Simulation summary

| crystal | symmetry | case | functional | result |
|---|---|---|---|---|
| nickel disilicide (NiSi2) | No. 225 | carbon trapped by the silicon vacancy, C–Si coordination number 4, V_Si rearranged to V_Ni + Ni_Si | r2SCAN | shortest C-Si distance 1.81 Å; distance of C from the nearest ideal Ni site (a vacated one) 1.04 Å |
| nickel monosilicide (NiSi) | No. 62 | Ge–C complex, with Ge substituting for Si and C sitting off-center in the Ni vacancy,, MnP prototype, 96-site cell, d_pair = 3.04 Å, d_sites = 2.39 Å, no host atom neighboring both defects, C adjacent to 4 Si + 1 Ni | r2SCAN | shortest C-Si distance 1.89 Å; displacement of C off the lattice site 0.91 Å |